## amorphous InGaO_x (In/Ga = 1/2), O atom (bonded to 2 In and 2 Ga; 2.64 Å from the defect) at an O vacancy (charge +2; the missing O was bonded to 3 In and 1 Ga; nearest metals In at 2.3 Å, In at 2.3 Å, Ga at 2.5 Å, In at 2.9 Å and Ga at 3.6 Å)
r2SCAN meta-GGA results
remark: not checked against measurements; a learned potential made the glass; includes a lasting rearrangement of the glass; without the cell's charged background, about 0.2 eV higher per unit of positive charge; with the core hole its sign may differ
initial-state O 1s core-level shift (CLS) from the mean O binding energy in the defect-free film: 0.41 eV
change in the atom's initial-state O 1s binding energy on introducing the defect: -0.07 eV

## amorphous InZnO_x (In/Zn = 1/1), O atom (bonded to 3 In and 1 Zn; 3.45 Å from the defect) at an O vacancy (charge +2; the missing O was bonded to 2 In and 2 Zn; nearest metals In at 2.2 Å, Zn at 2.3 Å, Zn at 2.5 Å, In at 2.7 Å and Zn at 2.9 Å)
r2SCAN meta-GGA results
remark: not checked against measurements; a learned potential made the glass; includes a lasting rearrangement of the glass; without the cell's charged background, about 0.2 eV higher per unit of positive charge; with the core hole its sign may differ
initial-state O 1s core-level shift (CLS) from the mean O binding energy in the defect-free film: -0.02 eV
change in the atom's initial-state O 1s binding energy on introducing the defect: -0.27 eV

## amorphous In-Ga-Zn-O (In:Ga:Zn = 2:1:2), O atom (bonded to 1 In and 2 Zn; to 1 In and 3 Zn without the defect; 3.13 Å from the defect) at an O vacancy (charge 0; the missing O was bonded to 1 Ga and 3 Zn; nearest metals Zn at 1.2 Å, Ga at 1.9 Å, Zn at 2.3 Å, Zn at 2.6 Å and Zn at 3.6 Å)
r2SCAN meta-GGA results
remark: not checked against measurements; a learned potential made the glass; with the core hole its sign may differ
initial-state O 1s core-level shift (CLS) from the mean O binding energy in the defect-free film: 0.15 eV
change in the atom's initial-state O 1s binding energy on introducing the defect: -0.02 eV

## amorphous InZnO_x (In/Zn = 1/3), O vacancy (charge 0)
r2SCAN meta-GGA results
remark: not checked against measurements; a learned potential made the glass; with the core hole its sign may differ; most sites may ionize in a larger cell; some sites aren't minima in HSE06; some sites include a lasting rearrangement of the glass
mean of 27 per-site averages of the initial-state O 1s XPS binding energy shift for oxygen within 4 Å of the defect, with respect to the same atoms in its absence: 0.03 eV
initial-state O 1s binding energy shift (averaged over O atoms within 4 Å of the defect, relative to the same atoms in the defect-free structure, minimum of 27 sites): -0.13 eV
initial-state ΔEB(O 1s) (mean for the defect's O neighbors within 4 Å, referenced to the same atoms in the defect-free cell, highest of 27 sites): 0.15 eV
1σ scatter of initial-state O 1s core-level binding-energy shifts over 27 sites, each averaged over the O within 4 Å of the defect, with respect to the same atoms in the defect-free structure: 0.06 eV

## amorphous In-Ga-Zn oxide (In:Ga:Zn = 1:2:1), O atom (bonded to 2 Ga and 2 Zn; 2.89 Å from the defect) at an O vacancy with one H 3.9 Å away (charge -1; as H on metal; the missing O was bonded to 2 Ga and 1 Zn; the metals nearest to the vacant site are Ga at 1.3 Å, Ga at 2.1 Å, In at 2.1 Å, Ga at 3.3 Å and Ga at 3.4 Å)
r2SCAN meta-GGA results
remark: not checked against measurements; a learned potential made the glass; metals trap two of the electrons, and in HSE06 such forms are almost never as stable as charge +1; without the cell's charged background, about 0.2 eV higher per unit of positive charge; with the core hole its sign may differ
initial-state O 1s core-level shift (CLS) from the mean O binding energy in the defect-free film: -0.27 eV
change in the atom's initial-state O 1s binding energy on introducing the defect: -0.08 eV

## glassy InGaZnO4, O atom (bonded to 3 In and 1 Ga; to 2 In and 1 Ga without the defect; 3.87 Å from the defect) at an O vacancy holding one H (charge -1; as H on metal; the missing O was bonded to 1 In, 1 Ga and 1 Zn; nearest metals Zn at 1.7 Å, In at 1.9 Å, Ga at 2.3 Å, Ga at 2.6 Å and Ga at 3.1 Å)
r2SCAN meta-GGA results
remark: not checked against measurements; a learned potential made the glass; it may ionize in a larger cell; metals trap two of the electrons, and in HSE06 such forms are almost never as stable as charge +1; without the cell's charged background, about 0.2 eV higher per unit of positive charge; with the core hole its sign may differ
initial-state O 1s core-level shift (CLS) from the mean O binding energy in the defect-free film: 0.16 eV
change in the atom's initial-state O 1s binding energy on introducing the defect: -0.04 eV

## amorphous In-Ga-Zn-O (In:Ga:Zn = 3:2:1), O atom (bonded to 1 In, 1 Ga and 2 Zn; 3.08 Å from the defect) at interstitial H (charge +1; as a hydroxyl; nearest metals In at 2.3 Å, In at 2.5 Å, In at 2.6 Å, Zn at 2.7 Å and In at 2.8 Å)
r2SCAN meta-GGA results
remark: not checked against measurements; a learned potential made the glass; without the cell's charged background, about 0.2 eV higher per unit of positive charge; with the core hole its sign may differ
initial-state O 1s core-level shift (CLS) from the mean O binding energy in the defect-free film: 0.37 eV
change in the atom's initial-state O 1s binding energy on introducing the defect: 0.27 eV

## amorphous In-Ga-Zn-O (In:Ga:Zn = 3:1:1), O atom (bonded to 2 In, 1 Ga and 1 Zn; 2.88 Å from the defect) at interstitial H (charge -1; as a hydroxyl; nearest metals Zn at 2.5 Å, Ga at 2.7 Å, In at 2.7 Å, Zn at 2.7 Å and In at 2.9 Å)
r2SCAN meta-GGA results
remark: not checked against measurements; a learned potential made the glass; it may ionize in a larger cell; metals trap two of the electrons, and in HSE06 such forms are almost never as stable as charge +1; without the cell's charged background, about 0.2 eV higher per unit of positive charge; with the core hole its sign may differ
initial-state O 1s core-level shift (CLS) from the mean O binding energy in the defect-free film: 0.28 eV
change in the atom's initial-state O 1s binding energy on introducing the defect: -0.15 eV

## amorphous GaZnO_x (Ga/Zn = 1/2), O atom (neighbours Ga at 1.84 Å (which has 4 O), Zn at 1.91 Å (4 O), Ga at 1.94 Å (5 O)), defect-free, melt-quenched sample 4
r2SCAN meta-GGA results
remark: not checked against measurements; a learned potential made the glass
initial-state O 1s core-level shift (CLS) from the mean O binding energy in the defect-free film: -0.26 eV

## amorphous In-Ga-Zn-O (In:Ga:Zn = 1:3:2), O atom (bonded to 1 In, 2 Ga and 1 Zn; 2.69 Å from the defect) at an O vacancy holding one H (charge +1; as H on metal; the missing O was bonded to 1 Ga and 3 Zn; nearest metals Zn at 1.9 Å, Zn at 1.9 Å, Ga at 2.4 Å, Zn at 3.0 Å and Ga at 3.4 Å)
r2SCAN meta-GGA results
remark: not checked against measurements; a learned potential made the glass; without the cell's charged background, about 0.2 eV higher per unit of positive charge; with the core hole its sign may differ
initial-state O 1s core-level shift (CLS) from the mean O binding energy in the defect-free film: 0.00 eV
change in the atom's initial-state O 1s binding energy on introducing the defect: 0.32 eV

## amorphous In-Zn oxide (In:Zn = 2:1), O atom (bonded to 2 In and 1 Zn; 2.77 Å from the defect) at interstitial H (charge -1; as H on metal; nearest metals Zn at 2.0 Å, In at 2.0 Å, Zn at 2.0 Å, Zn at 2.3 Å and Zn at 3.1 Å)
r2SCAN meta-GGA results
remark: not checked against measurements; a learned potential made the glass; it may ionize in a larger cell; usually not the lowest form at this charge; without the cell's charged background, about 0.2 eV higher per unit of positive charge; with the core hole its sign may differ
initial-state O 1s core-level shift (CLS) from the mean O binding energy in the defect-free film: -0.70 eV
change in the atom's initial-state O 1s binding energy on introducing the defect: -0.05 eV

## amorphous InGaO_x (In/Ga = 1/1), O atom (bonded to 1 In and 2 Ga; to 2 In and 2 Ga without the defect; 2.54 Å from the defect) at an O vacancy holding two H (charge 0; as two H on metals; the missing O was bonded to 3 In and 1 Ga; nearest metals In at 1.9 Å, In at 2.1 Å, Ga at 2.4 Å, In at 2.5 Å and In at 3.9 Å)
r2SCAN meta-GGA results
remark: not checked against measurements; a learned potential made the glass; with the core hole its sign may differ
initial-state O 1s core-level shift (CLS) from the mean O binding energy in the defect-free film: 0.53 eV
change in the atom's initial-state O 1s binding energy on introducing the defect: 0.22 eV

## amorphous In-Ga-Zn-O (In:Ga:Zn = 2:1:3), O atom (bonded to 3 In and 1 Zn; 2.77 Å from the defect) at an O vacancy (charge 0; the missing O was bonded to 2 In and 2 Zn; nearest metals Zn at 1.4 Å, In at 1.8 Å, Zn at 1.9 Å, In at 2.5 Å and In at 3.5 Å)
r2SCAN meta-GGA results
remark: not checked against measurements; a learned potential made the glass; with the core hole its sign may differ
initial-state O 1s core-level shift (CLS) from the mean O binding energy in the defect-free film: -0.31 eV
change in the atom's initial-state O 1s binding energy on introducing the defect: -0.12 eV

## amorphous Ga-Zn oxide (Ga:Zn = 1:5), O atom (bonded to 1 Ga and 3 Zn; 3.73 Å from the defect) at interstitial H (charge -1; as a hydroxyl; nearest metals Zn at 2.5 Å, Zn at 2.5 Å, Zn at 3.3 Å, Zn at 3.4 Å and Zn at 3.6 Å)
r2SCAN meta-GGA results
remark: not checked against measurements; a learned potential made the glass; it may ionize in a larger cell; metals trap two of the electrons, and in HSE06 such forms are almost never as stable as charge +1; without the cell's charged background, about 0.2 eV higher per unit of positive charge; with the core hole its sign may differ
initial-state O 1s core-level shift (CLS) from the mean O binding energy in the defect-free film: 0.41 eV
change in the atom's initial-state O 1s binding energy on introducing the defect: 0.01 eV

## amorphous Ga-Zn oxide (Ga:Zn = 1:1), O atom (bonded to 2 Ga and 1 Zn; 3.64 Å from the defect) at an O vacancy holding two H (charge +2; as one H on metal and a hydroxyl; the missing O was bonded to 2 Ga and 1 Zn; nearest metals Ga at 1.5 Å, Zn at 2.4 Å, Ga at 2.5 Å, Zn at 3.1 Å and Zn at 3.3 Å)
r2SCAN meta-GGA results
remark: not checked against measurements; a learned potential made the glass; without the cell's charged background, about 0.2 eV higher per unit of positive charge; with the core hole its sign may differ
initial-state O 1s core-level shift (CLS) from the mean O binding energy in the defect-free film: 0.25 eV
change in the atom's initial-state O 1s binding energy on introducing the defect: -0.03 eV

## amorphous InZnO_x (In/Zn = 5/1), O atom (bonded to 4 In; 3.75 Å from the defect) at an O vacancy with one H 3.4 Å away (charge -1; as H on metal; the missing O was bonded to 3 In and 1 Zn; the metals nearest to the vacant site are In at 1.7 Å, In at 2.0 Å, In at 2.4 Å, In at 2.5 Å and Zn at 3.7 Å)
r2SCAN meta-GGA results
remark: not checked against measurements; a learned potential made the glass; the structure isn't a minimum in HSE06; it may ionize in a larger cell; metals trap two of the electrons, and in HSE06 such forms are almost never as stable as charge +1; without the cell's charged background, about 0.2 eV higher per unit of positive charge; with the core hole its sign may differ
initial-state O 1s core-level shift (CLS) from the mean O binding energy in the defect-free film: -0.38 eV
change in the atom's initial-state O 1s binding energy on introducing the defect: -0.14 eV

## amorphous In-Ga-Zn-O (In:Ga:Zn = 2:3:1), O atom (bonded to 2 Ga and 1 Zn; 2.66 Å from the defect) at an O vacancy with one H 2.0 Å away (charge -1; as H on metal; the missing O was bonded to 1 In and 2 Ga; the metals nearest to the vacant site are In at 1.5 Å, Ga at 2.0 Å, Ga at 2.6 Å, Zn at 3.3 Å and Ga at 3.4 Å)
r2SCAN meta-GGA results
remark: not checked against measurements; a learned potential made the glass; it may ionize in a larger cell; metals trap two of the electrons, and in HSE06 such forms are almost never as stable as charge +1; without the cell's charged background, about 0.2 eV higher per unit of positive charge; with the core hole its sign may differ
initial-state O 1s core-level shift (CLS) from the mean O binding energy in the defect-free film: -0.38 eV
change in the atom's initial-state O 1s binding energy on introducing the defect: 0.18 eV

## amorphous In2O3, O atom (bonded to 3 In; 3.66 Å from the defect) at an O vacancy with one H 2.5 Å away (charge -1; as H on metal; the missing O was bonded to 3 In; the metals nearest to the vacant site are In at 1.7 Å, In at 2.0 Å, In at 2.5 Å, In at 3.3 Å and In at 4.0 Å)
r2SCAN meta-GGA results
remark: not checked against measurements; a learned potential made the glass; it may ionize in a larger cell; metals trap two of the electrons, and in HSE06 such forms are almost never as stable as charge +1; without the cell's charged background, about 0.2 eV higher per unit of positive charge; with the core hole its sign may differ
initial-state O 1s core-level shift (CLS) from the mean O binding energy in the defect-free film: -0.39 eV
change in the atom's initial-state O 1s binding energy on introducing the defect: 0.01 eV

## amorphous GaZnO_x (Ga/Zn = 2/1), O atom (bonded to 3 Ga; 3.13 Å from the defect) at interstitial H (charge +1; as a hydroxyl; nearest metals Ga at 2.3 Å, Zn at 2.6 Å, Zn at 2.6 Å, Ga at 3.0 Å and Zn at 3.3 Å)
r2SCAN meta-GGA results
remark: not checked against measurements; a learned potential made the glass; without the cell's charged background, about 0.2 eV higher per unit of positive charge; with the core hole its sign may differ
initial-state O 1s core-level shift (CLS) from the mean O binding energy in the defect-free film: 0.65 eV
change in the atom's initial-state O 1s binding energy on introducing the defect: 0.06 eV

## amorphous Ga-Zn oxide (Ga:Zn = 5:1), O atom (bonded to 3 Ga; 3.79 Å from the defect) at an O vacancy holding one H (charge +1; as H on metal; the missing O was bonded to 3 Ga; nearest metals Ga at 1.8 Å, Ga at 1.8 Å, Ga at 2.0 Å, Zn at 2.9 Å and Ga at 3.0 Å)
r2SCAN meta-GGA results
remark: not checked against measurements; a learned potential made the glass; without the cell's charged background, about 0.2 eV higher per unit of positive charge; with the core hole its sign may differ
initial-state O 1s core-level shift (CLS) from the mean O binding energy in the defect-free film: 0.13 eV
change in the atom's initial-state O 1s binding energy on introducing the defect: 0.14 eV

## amorphous InZnO_x (In/Zn = 1/5), O atom (bonded to 2 In and 1 Zn; 3.62 Å from the defect) at an O vacancy (charge 0; the missing O was bonded to 1 In and 3 Zn; nearest metals Zn at 1.5 Å, Zn at 2.0 Å, Zn at 2.4 Å, In at 2.5 Å and Zn at 3.1 Å)
r2SCAN meta-GGA results
remark: not checked against measurements; a learned potential made the glass; with the core hole its sign may differ
initial-state O 1s core-level shift (CLS) from the mean O binding energy in the defect-free film: -0.15 eV
change in the atom's initial-state O 1s binding energy on introducing the defect: 0.14 eV

## amorphous In-Ga-Zn-O (In:Ga:Zn = 1:1:4), O atom (bonded to 4 Zn; 2.98 Å from the defect) at interstitial H (charge +1; as a hydroxyl; nearest metals Zn at 2.4 Å, Ga at 2.4 Å, Zn at 2.6 Å, In at 2.7 Å and Ga at 2.8 Å)
r2SCAN meta-GGA results
remark: not checked against measurements; a learned potential made the glass; includes a lasting rearrangement of the glass; without the cell's charged background, about 0.2 eV higher per unit of positive charge; with the core hole its sign may differ
initial-state O 1s core-level shift (CLS) from the mean O binding energy in the defect-free film: 0.56 eV
change in the atom's initial-state O 1s binding energy on introducing the defect: 0.07 eV

## amorphous In-Zn oxide (In:Zn = 1:2), O atom (neighbours Zn at 1.88 Å (which has 4 O), In at 2.10 Å (5 O), In at 2.13 Å (5 O)), defect-free, quenched sample 4
r2SCAN meta-GGA results
remark: not checked against measurements; a learned potential made the glass
initial-state O 1s core-level shift (CLS) from the mean O binding energy in the defect-free film: 0.07 eV

## amorphous In-Ga-Zn-O (In:Ga:Zn = 5:1:6), O atom (bonded to 1 In, 1 Ga and 2 Zn; 2.70 Å from the defect) at an O vacancy holding one H (charge +1; as H on metal; the missing O was bonded to 2 In and 2 Zn; nearest metals In at 1.8 Å, In at 2.1 Å, Zn at 2.4 Å, Zn at 2.7 Å and Zn at 2.9 Å)
r2SCAN meta-GGA results
remark: not checked against measurements; a learned potential made the glass; includes a lasting rearrangement of the glass; without the cell's charged background, about 0.2 eV higher per unit of positive charge; with the core hole its sign may differ
initial-state O 1s core-level shift (CLS) from the mean O binding energy in the defect-free film: 0.19 eV
change in the atom's initial-state O 1s binding energy on introducing the defect: 0.35 eV